Compound  Space group  System  Functional  Result  expt.
stannite-type CuZn2GaSe4  -  -  r²SCAN+rVV10  calculated density 5.47 g/cm³; energy above the lowest-energy combination of other phases 4 meV/atom; cohesion energy 3.35 eV atom⁻¹  -
MnSi2Se4  R-3m, rhombohedral  -  r²SCAN+rVV10  calculated density 4.98 g/cm³; energy above the lowest-energy combination of other phases 204 meV/atom; cohesion energy 3.80 eV atom⁻¹; density of states at the Fermi level 0.20 per eV per atom  -
Y2TiN3  Immm, orthorhombic  -  r2SCAN meta-GGA  calculated density 5.81 g/cm³; energy above the lowest-energy combination of other phases 156 meV/atom; cohesion energy 6.35 eV atom⁻¹; density of states at the Fermi level 0.26 per eV per atom  -
Al8BC5  R-3m, rhombohedral  -  r2SCAN meta-GGA  calculated density 2.88 g/cm³; energy above the lowest-energy combination of other phases 59 meV/atom; cohesion energy 5.37 eV atom⁻¹; density of states at the Fermi level 0.22 per eV per atom  -
Cd32Be7AuTe40  I-4, tetragonal  -  r²SCAN+rVV10  calculated density 5.83 g/cm³; energy above the lowest-energy combination of other phases 23 meV/atom; cohesion energy 2.64 eV atom⁻¹; density of states at the Fermi level 0.12 per eV per atom  -
Tl2Cu2SnTe4  Ibam, orthorhombic  -  HSE06 hybrid DFT  calculated density 6.96 g/cm³; energy above the lowest-energy combination of other phases 36 meV/atom  -
Pd16N  Im-3m, cubic  NM calculation  r2SCAN meta-GGA  calculated density 11.51 g/cm³; cohesion energy 4.06 eV atom⁻¹; density of states at the Fermi level 1.513 per eV per atom  -
Cu2MnTe2  F-43m, cubic  -  r2SCAN meta-GGA  calculated density 6.70 g/cm³; energy above the lowest-energy combination of other phases 37 meV/atom; cohesion energy 3.36 eV atom⁻¹  -
HfCo2Si2  I4/mmm, tetragonal  -  r2SCAN meta-GGA  calculated density 8.96 g/cm³; energy above the lowest-energy combination of other phases -11 meV/atom; cohesion energy 5.72 eV atom⁻¹; density of states at the Fermi level 0.40 per eV per atom  -
pyrochlore bismuth iridate  -  -  r2SCAN meta-GGA  calculated density 11.01 g/cm³; energy above the lowest-energy combination of other phases -9 meV/atom; cohesion energy 4.63 eV atom⁻¹; density of states at the Fermi level 0.37 per eV per atom  -
ScNiGa2  Cmcm, orthorhombic  -  r2SCAN meta-GGA  calculated density 6.60 g/cm³; energy above the lowest-energy combination of other phases -44 meV/atom; cohesion energy 4.28 eV atom⁻¹; density of states at the Fermi level 0.37 per eV per atom  -
Y8OsSi7O28  Cm, monoclinic  -  r²SCAN0  calculated density 4.48 g/cm³  -
LaScGe3  P6_3/mmc, hexagonal  -  r2SCAN meta-GGA  calculated density 5.99 g/cm³; energy above the lowest-energy combination of other phases 28 meV/atom; cohesion energy 4.71 eV atom⁻¹; density of states at the Fermi level 0.51 per eV per atom  -
(H3O)4HfWF12  C2/m, monoclinic  -  r²SCAN+rVV10  calculated density 3.83 g/cm³; energy above the lowest-energy combination of other phases 44 meV/atom; cohesion energy 4.18 eV atom⁻¹  -
LaNb3O9  Cmcm, orthorhombic  -  r2SCAN meta-GGA  calculated density 5.33 g/cm³; energy above the lowest-energy combination of other phases 50 meV/atom; cohesion energy 6.84 eV atom⁻¹  -
Zr10Sn7  P-31m, trigonal  -  r²SCAN+rVV10  calculated density 7.58 g/cm³; energy above the lowest-energy combination of other phases 6 meV/atom; cohesion energy 5.62 eV atom⁻¹; density of states at the Fermi level 0.55 per eV per atom  -
Hf3Os3GeSb2  P-62m, hexagonal  -  r2SCAN meta-GGA  calculated density 14.71 g/cm³; energy above the lowest-energy combination of other phases 191 meV/atom; cohesion energy 6.20 eV atom⁻¹; density of states at the Fermi level 0.41 per eV per atom  -
InSbSe3  Cmc21  -  rev-vdW-DF2  calculated density 5.84 g/cm³; energy above the lowest-energy combination of other phases 8 meV/atom  InSbSe3 (α, orthorhombic): density 6.11 g/cm³ (calculated from lattice parameters)
Hf3Ge2  P4/mbm, tetragonal  -  GGA-PBEsol  calculated density 12.34 g/cm³; energy above the lowest-energy combination of other phases -11 meV/atom; density of states at the Fermi level 0.69 per eV per atom  -
MnCo3Si4  R3, rhombohedral  -  r2SCAN meta-GGA  calculated density 6.62 g/cm³; energy above the lowest-energy combination of other phases 33 meV/atom; cohesion energy 4.91 eV atom⁻¹; density of states at the Fermi level 0.07 per eV per atom  -
CsAuSiS3  C2/m, monoclinic  -  r²SCAN+rVV10  calculated density 4.48 g/cm³; energy above the lowest-energy combination of other phases -8 meV/atom; cohesion energy 4.01 eV atom⁻¹  -
PtPb2  I4/mcm, tetragonal  -  r2SCAN meta-GGA  calculated density 14.15 g/cm³; energy above the lowest-energy combination of other phases 61 meV/atom; cohesion energy 3.94 eV atom⁻¹; density of states at the Fermi level 0.48 per eV per atom  -
Ba5Sb2O2  Ima2, orthorhombic  -  r2SCAN meta-GGA  calculated density 5.04 g/cm³; energy above the lowest-energy combination of other phases 27 meV/atom; cohesion energy 4.31 eV atom⁻¹  -
ZrNi3P2  C2/m  -  r2SCAN meta-GGA  calculated density 7.27 g/cm³; energy above the lowest-energy combination of other phases 47 meV/atom; cohesion energy 5.32 eV atom⁻¹; density of states at the Fermi level 0.48 per eV per atom  -
Zn3Te2Se  Cc  -  r2SCAN meta-GGA  calculated density 5.53 g/cm³; energy above the lowest-energy combination of other phases 14 meV/atom; cohesion energy 2.56 eV atom⁻¹  -
Tb3OsSi3  C2/m  -  r2SCAN meta-GGA  calculated density 8.73 g/cm³; energy above the lowest-energy combination of other phases 0 meV/atom; density of states at the Fermi level 0.42 per eV per atom  -
ZrSnSe4  P-3m1, trigonal  -  r²SCAN+rVV10  calculated density 5.60 g/cm³; energy above the lowest-energy combination of other phases 0 meV/atom; cohesion energy 4.38 eV atom⁻¹  -
Mg6Rh  Cmcm, orthorhombic  -  r2SCAN meta-GGA  calculated density 2.91 g/cm³; energy above the lowest-energy combination of other phases 38 meV/atom; cohesion energy 2.44 eV atom⁻¹; density of states at the Fermi level 0.43 per eV per atom  -
CdSb2S4  C2/m, monoclinic  -  r²SCAN+rVV10  calculated density 4.68 g/cm³; energy above the lowest-energy combination of other phases 12 meV/atom; cohesion energy 3.19 eV atom⁻¹  -
ThSc3Sb4  Cmmm, orthorhombic  -  r²SCAN+rVV10  calculated density 6.54 g/cm³; energy above the lowest-energy combination of other phases 16 meV/atom; cohesion energy 4.88 eV atom⁻¹; density of states at the Fermi level 0.28 per eV per atom  -
ScPd5Sb  P4/mmm, tetragonal  -  r2SCAN meta-GGA  calculated density 9.67 g/cm³; energy above the lowest-energy combination of other phases -17 meV/atom; cohesion energy 4.58 eV atom⁻¹; density of states at the Fermi level 0.21 per eV per atom  -
ZrNiZn4  R3m, rhombohedral  -  r2SCAN meta-GGA  calculated density 7.79 g/cm³; energy above the lowest-energy combination of other phases 131 meV/atom; cohesion energy 2.88 eV atom⁻¹; density of states at the Fermi level 0.68 per eV per atom  -